Simulation summary

crystal & space group & case & method & remark & result & measured \\
\hline
AgO$_{8}$Te$_{2}$Y & I$\bar{4}$ & selenium-for-tellurium substitution (Se$_{Te}$) (site 1 of 2), 1 in 8 & r2SCAN+D3(BJ)-ATM & - & theoretical largest energy gap near the Fermi level 0.965 eV; theoretical ε(lowest unoccupied) − ε(highest occupied) 0.965 eV & - \\
Ca$_{2}$MnO$_{3}$ & P$\bar{3}$m1 & - & r²SCAN & - & largest local spin magnetic moment μ$_{spin}$ 4.522 μB & - \\
AuCu$_{2}$Ti & Fm$\bar{3}$m & - & PET-OMat-S (machine-learned potential) & - & isotropic shear modulus μ (Hill approximation) 37.13 GPa; E$_{VRH}$ 102.9 GPa; maximum phonon frequency at Γ (simulation cell) 232.8 cm^-1; Poisson's ratio (Voigt–Reuss–Hill average) 0.385 & - \\
Al$_{2}$Cu$_{2}$NiPtTi$_{2}$ & P$\bar{4}$m2 & manganese-for-titanium substitution (Mn$_{Ti}$), 1 in 8 & r²SCAN & - & electronic density of states near the Fermi level (within about 0.4 eV) 0.454 states/eV per atom; near-E$_{F}$ spin polarization 3.45 %; net magnetic moment of the simulation cell (spin only) 3.208 μB; largest local spin magnetic moment μ$_{spin}$ 3.945 μB & - \\
BiCuO$_{2}$ & P$\bar{1}$ & nickel-for-copper substitution (Ni$_{Cu}$) (site 2 of 2), 1 in 6 & r2SCAN+rVV10 & - & ΔE$_{sub}$ 0.46 eV & - \\
La2Pt3NiSi4 & P-4m2 & neutral Pt vacancy (4-fold site), 30-atom cell, from the pure elements & r2SCAN+SOC & doubtful: it includes the strain energy of another functional's geometry & E$_{form}$ 2.66 eV & - \\
Fe$_{2}$Ga$_{3}$ & P$\bar{3}$m1 & (0001) face, 14.6 Å film & r²SCAN & - & electronic density of states near the Fermi level (within about 0.2 eV) 0.396 states/eV per atom; near-E$_{F}$ spin polarization -4.76 %; largest local spin magnetic moment μ$_{spin}$ 2.727 μB & - \\
La2Pt2SbP & P3m1 & - & PBEsol & - & elastic stiffness c33 115.4 GPa; elastic stiffness c44 40.62 GPa; Poisson's ratio (Voigt–Reuss–Hill average) 0.336; longitudinal sound velocity v$_{l}$ (polycrystalline) 3.986 km/s; v$_{t}$ (polycrystal) 1.981 km/s; Debye temperature (elastic) 233.6 K & - \\
RhPt5Zn6 & P2/m & neutral Zn vacancy (next to 6 Pt, 2 Rh and 4 Zn), 24-atom cell, from the pure elements & PET-OMAD-S (machine-learned potential) & - & E$_{form}$ 2.34 eV & - \\
chalcopyrite BCuSe$_{2}$ & - & indium-for-copper substitution (In$_{Cu}$), 1 in 10 & HSE06 & - & theoretical largest energy gap near the Fermi level 1.254 eV; theoretical ε(lowest unoccupied) − ε(highest occupied) 0.840 eV & - \\
C$_{2}$SiTi & P$\bar{4}$m2 & neutral silicon monovacancy (V$_{Si}$), 32-atom cell, from the pure elements & optB88-vdW & doubtful: it includes the strain energy of another functional's geometry & E$_{form}$ 7.33 eV & - \\
CrIr$_{3}$ & Pm$\bar{3}$m & (311) face, 6.8 Å film & r2SCAN+rVV10 & - & workfunction 4.87 eV & - \\
MgY3N & R-3c & - & SevenNet-l3i5 (machine-learned potential) & doubtful & formation energy per atom -0.83 eV atom⁻¹ & - \\
HfMnO4 & P2/c & (010) surface, 15.4 Å film & r2SCAN+rVV10 & not the ground state; doubtful: it includes the strain energy of another functional's geometry & γ$_{surf}$ 1.38 J m-2 & - \\
B$_{2}$CRh$_{2}$Y & I4/mmm & (100) face, 9.4 Å film & SCAN+rVV10 & - & workfunction 4.35 eV & - \\
Cs2HfBrI5 & I4mm & neutral H interstitial, 36-atom cell & HSE06 & doubtful: the k-mesh, or the interpolation on it, may be too coarse & theoretical largest energy gap near the Fermi level 2.526 eV; largest local spin magnetic moment μ$_{spin}$ 0.335 μB & - \\
AgBa$_{2}$Sr & Pnma & (010) face, 5.5 Å film & r²SCAN & - & mean nearest-neighbour (NN) spacing 3.330 Å; geometric slab thickness excluding atomic radii 4.039 Å; shortest interatomic contact 3.303 Å & - \\
La5Pb2O12 & C2/m & - & PBEsol & - & bulk modulus K 123 GPa & - \\
InPt$_{3}$ & P6$_{3}$/mmc & - & PBEsol & - & formation energy per atom -0.32 eV atom⁻¹ & - \\
α-NiS & P6$_{3}$/mmc & - & LDA & doubtful & average Fermi velocity 3.731 10⁵ m/s & - \\
Hf2CoAu & P21/m & (010) surface, 6.2 Å film & r²SCAN & - & electronic density of states near the Fermi level (within about 0.2 eV) 0.947 states/eV per atom & - \\
kesterite-type Cu$_{2}$GeS$_{4}$Zn & - & palladium-for-germanium substitution (Pd$_{Ge}$), 1 in 4 & HSE06 & - & theoretical largest energy gap near the Fermi level 1.083 eV; theoretical ε(lowest unoccupied) − ε(highest occupied) 0.000 eV & undoped Cu2GeS4Zn (kesterite, I-4): optical gap = 1.85 eV (powder, 298 K, direct-transition Tauc plot, synthesized with 5% sulfur excess, diffuse reflectance) \\
Cu$_{2}$O$_{3}$ & Fdd2 & (110) face, 14.9 Å film & r2SCAN+rVV10 & - & IP 7.24 eV & - \\
La3Te2S & P-3m1 & - & SevenNet-0 (machine-learned potential) & - & lowest zone-center optical phonon frequency (negative if imaginary) 55.68 cm^-1 & - \\